DFT results

La4CoRu3Si4 (space group P-4m2)
functional: r2SCAN meta-GGA
resistivity times mean free path along worst axis: 25.3 ×10⁻¹⁶ Ω m²

CaPtIn4 (space group Cmcm)
functional: r2SCAN meta-GGA
states at Fermi level with spin-orbit coupling: 0.30 per eV per atom

Sr2NpO5 (space group C2/c)
functional: r2SCAN meta-GGA
volume: 16.1 Å³/atom

SrCa2AuN (space group P4/mmm)
functional: r2SCAN meta-GGA
plasma frequency: 3.32 eV
rms Fermi velocity: 4.58 ×10⁵ m/s
resistivity times mean free path: 22.6 ×10⁻¹⁶ Ω m²
lowest plasma frequency: 3.28 eV
highest plasma frequency: 3.41 eV
resistivity times mean free path along best axis: 21.8 ×10⁻¹⁶ Ω m²

Ca2Rh2AsP (space group Pmc2_1)
functional: r2SCAN meta-GGA
field gradient Vzz (As): 3.02 ×10²¹ V/m²
field gradient's asymmetry (As): 0.38
quadrupole coupling size (As): 22.7 MHz
highest NQR line (As): 11.6 MHz
field gradient Vzz (P): 5.83 ×10²¹ V/m²
field gradient's asymmetry (P): 0.34

Y4Mg2C (space group Cmmm)
functional: r2SCAN meta-GGA
mean interband ε2 from 800 to 2500 nm: 29

Pb5Zr4TiO15 (space group P1)
functional: r2SCAN shifted to the HSE06 gap
onset of direct absorption at 1 per μm: 4.10 eV
calculated onset above band gap: 0.18 eV
onset of direct absorption at 10 per μm: 4.50 eV
direct absorption at 589 nm: 0.00 per μm
efficiency of an ideal solar cell 0.5 μm thick by direct absorption: 0.0 %

KNaIrF6 (space group P312)
functional: r2SCAN meta-GGA
energy above hull: 22 meV/atom
cohesive energy: 3.96 eV/atom
density: 4.00 g/cm³
formation energy with spin-orbit coupling: -2.396 eV/atom
cohesive energy with spin-orbit coupling: 3.91 eV/atom

Pd4Zn3In2 (space group C2/m)
functional: r2SCAN meta-GGA
permittivity at 633 nm (ε1): -9.9
permittivity at 633 nm (ε2): 8.8

KAcSnSe3 (space group P2_1/m)
functional: r2SCAN+rVV10
electrons per atom (filled shells, K 3p): 6.0
band centre from the valence band top (filled shells, K 3p): -13.80 eV
electrons per atom (filled shells, Ac 6d): 1.8
electrons per atom (filled shells, Ac 5f): 0.4
band centre from the valence band top (filled shells, Ac 5f): -2.09 eV
electrons per atom (filled shells, Sn 5s): 1.7

RbPb2F5 (space group Immm)
functional: r2SCAN meta-GGA
mean electron mass: 0.69 m_e

MgZr5Ru4 (space group P4/mmm)
functional: r2SCAN meta-GGA
mean Bader basin volume (Mg): 7.3 Å³
mean Bader basin volume (Zr): 15.6 Å³
mean Bader basin volume (Ru): 22.6 Å³

Ni12SiSb3 (space group P4/mmm)
functional: r2SCAN meta-GGA
colour CIELAB (L*): 82
colour CIELAB (a*): 1
colour CIELAB (b*): 11
colour CIELAB (C*): 11

silver fluoride (space group P6_3/mcm)
functional: r2SCAN meta-GGA
energy above hull: 61 meV/atom
cohesive energy: 2.97 eV/atom
density: 6.63 g/cm³
observed: AgF (Fm-3m): cohesive energy 136 kcal/mol, or 2.95 eV per atom (six-coordinate structure); AgF (rock salt (B1), Fm-3m): density 7.076 g/cm³

RbAg3Se2 (space group C2/m)
functional: r2SCAN shifted to the HSE06 gap
calculated onset above band gap: 0.10 eV
onset of direct absorption at 10 per μm: 2.15 eV
direct absorption at 589 nm: 9.5 per μm
efficiency of an ideal solar cell 0.5 μm thick by direct absorption: 24.7 %

LaMg2In2 (space group I4/mmm)
functional: r2SCAN meta-GGA
field gradient Vzz (La): 6.64 ×10²¹ V/m²
field gradient's asymmetry (La): 0.00
quadrupole coupling size (La): 33.1 MHz
highest NQR line (La): 7.09 MHz
field gradient Vzz (Mg): -0.69 ×10²¹ V/m²
field gradient's asymmetry (Mg): 0.00

Y12Pd5In (space group Immm)
functional: r2SCAN meta-GGA
bulk modulus: 62 GPa

MgPd6P (space group R-3)
functional: r2SCAN meta-GGA
states at the Fermi level per eV per atom of its element (Pd 4d): 0.31
states at the Fermi level per eV per atom of its element (P 3p): 0.51

Ba3Ga2As4 (space group C2/c)
functional: r2SCAN+rVV10
elastic constant (C44): 17.2 GPa
elastic constant (C55): 14.2 GPa
elastic constant (C66): 24.9 GPa
elastic constant (C15): -11.4 GPa
elastic constant (C25): -3.1 GPa
elastic constant (C35): 12.0 GPa

EuHf(AsO4)2 (space group C2)
functional: r2SCAN meta-GGA
electrons per atom (filled shells, As 4s): 0.5
band centre from the valence band top (filled shells, As 4s): -12.64 eV
electrons per atom (filled shells, As 4p): 1.1
band centre from the valence band top (filled shells, As 4p): -8.99 eV
electrons per atom (filled shells, O 2p): 4.7
band centre from the valence band top (filled shells, O 2p): -6.51 eV

BaMgSbF (space group P4/nmm)
functional: r2SCAN+rVV10 shifted to the HSE06 gap
refractive index at long wavelengths: 2.62
electronic permittivity: 6.86
refractive index at 589 nm: 2.94
birefringence at long wavelengths: 0.102
birefringence at 589 nm: 0.177
onset of direct absorption at 1 per μm: 2.74 eV

BaPdS2 (space group Cmcm)
functional: r2SCAN+rVV10
field gradient Vzz (Ba): -11.8 ×10²¹ V/m²
field gradient's asymmetry (Ba): 0.71
quadrupole coupling size (Ba): 67.5 MHz
highest NQR line (Ba): 36.5 MHz
field gradient Vzz (S): -12.7 ×10²¹ V/m²
field gradient's asymmetry (S): 0.18

ScPd2Sn2 (space group Pmmn)
functional: r2SCAN meta-GGA
wavelength (dip in reflectance): 410 nm
reflectance (dip in reflectance): 43 %

BaPt(PO4)2 (space group C2/m)
functional: r2SCAN meta-GGA
bulk over shear modulus: 1.86
longitudinal sound speed: 4.92 km/s
transverse sound speed: 2.75 km/s
mean sound speed: 3.07 km/s
Debye temperature: 383 K
minimum lattice thermal conductivity: 1.0 W/(m K)